Calculated properties

crystal & symmetry & case & theory & remark & work function minus that of the bare surface [eV] \\
\hline
Cu & Fm-3m & solute Pt on the (111) surface, unreconstructed, with the B step (close-packed, with a triangular microfacet), on the vicinal (332) surface with terraces 11.7 Å wide, one Pt per 7.6 Å of step, with Pt attached to the step as an adatom & PBEsol & converged only to about 0.04 eV & 0.14 \\